Task: estimate the r2SCAN meta-GGA result for ordered Pd4Te0.5S0.5 (P-4) (-1.6% biaxial strain in the (001) plane).
Answer: out-of-plane strain ε⊥ for the (001) orientation 2.521 %

Q: What does HSE06 hybrid DFT give for tin monoxide (SnO) (P6_3mc)?
A: The computed lowest direct bandgap is 1.267 eV.
Experimentally, SnO (P4/nmm) has a smallest direct gap of 2.5 eV.

Task: estimate the PET-OMAD-S (machine-learned potential) result for thortveitite-type cadmium pyrovanadate.
Answer: bulk modulus B 91 GPa

Task: estimate the DFT (PBEsol) result for Ba2N2Br (C2/c) (-2.4% uniaxial strain along [100], other dimensions held).
Answer: electronic DOS in a window of about ±0.2 eV centered on the Fermi energy 0.434 states/eV per atom, strain energy 2.996 meV per atom and axial stress under uniaxial loading (tensile positive) -1.749 GPa

Task: estimate the HSE06 hybrid DFT result for Ti5Cu (P4/mmm) (remark: doubtful: it includes the strain energy of another functional's geometry).
Answer: E_f 0.01 eV per atom

Q: What does PET-OMat-S (machine-learned potential) give for Al4BAs3Sb2 (Cm)?
A: The E_f is -0.18 eV per atom.

Task: estimate the r2SCAN+D4 result for Rb2CaCl2I2 (I4/mmm) (at 6 GPa).
Answer: cell volume per atom 30.9 A^3/atom

Task: estimate the SCAN+rVV10 result for CaGeS2 (Pm).
Answer: computed lowest direct bandgap 0.931 eV

Q: What does PET-OMAD-S (machine-learned potential) give for LaAgIn5 (P4/mmm)?
A: The cell volume per atom is 24.9 A^3/atom.

Task: estimate the TASK result for ordered Rb0.5K0.5ZnP (P-3m1).
Answer: computed band gap 2.03 eV

Q: What does HSE12s give for Pd2AuIn3 (P-3m1)?
A: The electronic DOS in a window of about ±0.2 eV centered on the Fermi energy is 0.219 states/eV per atom.

Task: estimate the PET-OMat-S (machine-learned potential) result for NiPt2Co (P4/mmm).
Answer: largest normal-mode wavenumber at the simulation cell's Brillouin-zone center 242.7 1/cm